Calculated properties

When alpha-cristobalite-like carbon dioxide is calculated with HSE06@PBE, the theoretical band gap is 9.09 eV.
We ran GGA-PBE on monoclinic IrPtSi2(010) surface in P2_1/m, No. 11 (5.4 Å film) and found that its theoretical band gap is 0.00 eV.
When orthorhombic AgBiS(010) surface in Pnma, No. 62 (6.6 Å film) is calculated with GGA-PBE, the theoretical band gap is 0.53 eV.
When the (100) surface of HfTiO4 in Pmma (3.9 Å film) is calculated with HSE, the theoretical band gap is 4.40 eV. Measurements on HfTiO4 (orthorhombic, Pbcn) find an optical gap of 3.42 eV (film, annealed, indirect allowed transition, XPS Hf:Ti 0.38:0.62, optical absorption).
We ran PBE0@PBE on orthorhombic ordered InTe0.5Se0.5 in Pmn2_1, No. 31 and found that its theoretical band gap is 1.76 eV.
We ran LDA on monoclinic ordered Sn0.5Ge0.5Se in P2_1/m, No. 11 and found that its theoretical band gap is 0.43 eV.
When MoW3Pt6Au6 in I4mm is calculated with r²SCAN, the theoretical band gap is 0.00 eV.
When the (001) surface of NaMgF3 in Pnma (8.0 Å film) is calculated with GGA-PBEsol, the theoretical band gap is 5.81 eV.